DFT results

According to r2SCAN+U, Ni11O12 (space group P3112) has a mass per unit volume of 6.49 g/cc and an energy relative to the most stable decomposition products of 54 meV atom⁻¹.